With a mean-field microkinetic model on optB88-vdW//rev-vdW-DF2 (worse than guessing on published processes), we obtain for thermal ALD of Pt on Pt(111) using sequential pulses of Pt(acac)2, HI and H₂ (doses: 10 Pa for 2 s then 100 Pa for 10 s then 100 Pa for 10 s, with 5 s purges, acac: acetylacetonate) (remark: this model missed its lab check; the model has no sink for the precursor's carbon, so any that stays limits growth; self-limited growth) a net growth per cycle (GPC) of Pt at 300 °C of 4.6 atoms/nm². Calculations on Pb on Bi's site in rhombohedral Bi2Te3 in R-3m with HSE06 + a hydrogenic model with r2SCAN's band mass (remark: spin-orbit coupling matters here, and is left out; this method missed its lab check) yield a (0/-) charge transition level above the VBM of 0.00 eV and a (0/-) charge transition level below the CBM of 0.86 eV. With rev-vdW-DF2, we obtain for Ru/Si-terminated CsCl-type RuSi(110) precovered with 14.4 Si per nm², with RuCl₂ adsorbed (in-plane cell area 0.97 nm²) (remark: the surface itself rearranges; an adsorbed state may be short-lived) a shortest adsorbate-to-substrate Ru–Si bond distance of 2.31 Å, a shortest adsorbate-to-substrate Cl–Si bond distance of 2.20 Å and a maximum Ru–Cl bond distance in the adsorbate of 2.69 Å. With PBEsol + defect scattering theory, we obtain for one added atom of platinum in NiSi₂ (nickel disilicide) in Fm3̄m (kick-out configuration on an Ni site) (remark: not checked against measurements; the real crystal may never be dilute in its defects; less reliable, as a host atom has left its site) a residual resistivity increase per at.% of defects, dilute limit of 15.0 μΩ cm per at.%.